Calculated properties

[optB86b-vdW] tetragonal tin(II) sulfide (SnS) (space group P4/nmm), (001) face, 5.7 Å thick film: E_vac − E_VBM = 4.54 eV [experiment: SnS (Pnma): ionisation energy 4.71 eV (single crystal, 300 K, XPS)]
[PBEsol+SOC] trigonal Pb₂SnSeTe₂ (space group P3m1), neutral selenium-on-tin antisite defect, 24-atom host supercell (remark: doubtful: the moment doesn't fit the electron count, so bands are partly filled on this k-mesh): total spin magnetic moment of the cell = 0.970 Bohr magnetons, highest spin moment of any atom = 0.227 Bohr magnetons, largest single-atom μ_orb (magnitude) = 0.007 Bohr magnetons
[r²SCAN] rhombohedral MnIr₂Al₄ (space group R3̄m), (0001) face, 6.7 Å thick film (remark: doubtful): total magnetic moment per atom = 0.44 Bohr magnetons per atom
[SG4] orthorhombic ScTaCo₂Bi₂ (space group Pmn2₁): computed E_gap = 0.74 eV
[r²SCAN+D3(BJ)-ATM] rhombohedral HfNb₃O₆ (space group R3̄), yttrium dopant on a hafnium site, 1 out of 4 (remark: doubtful: the cell isn't fully relaxed): computed largest energy gap near the Fermi level = 1.121 eV, computed E_LUMO − E_HOMO = 0.022 eV
[r²SCAN] triclinic Pb₈S₄SeTe₃ (space group P1̄): lattice parameter a = 4.391 Å, unit cell dimension b = 7.591 Å, c lattice constant = 15.22 Å
[HSE] Y₃Ni₂CuAl₃, thin film exposing the (101̄0) face, roughly 12 angstroms thick, using the ordered phase's crystallographic axes, outermost yttrium atoms replaced by lanthanum: average DOS within approximately ±0.2 eV of the Fermi level = 0.579 states/eV per atom
[HSE] monoclinic Hg₂Zn₃Se₂Te₃ (space group Cm), neutral interstitial oxygen, 30-atom simulation cell, with respect to the elemental phases: ΔEf = -0.10 eV
[HISS] Cs2NpBr6 (space group Fm-3m), (111) surface, 19.0 Å film: highest spin moment of any atom = 2.937 Bohr magnetons
[HSE] hexagonal Ta₄AuSiC₂ (space group P6̄m2), cadmium dopant on a gold site, 1 out of 4: average DOS within approximately ±0.4 eV of the Fermi level = 0.319 states/eV per atom
[HSE] Cs2SnHg2Te4 (space group C2/m), (010) surface, 9.4 Å film: computed direct band gap = 1.348 eV
[r²SCAN] orthorhombic Ti₂Pd₂InSb (space group Fdd2), neutral vacancy on the titanium sublattice, 24-atom simulation cell, with respect to the elemental phases: ΔEf = 2.89 eV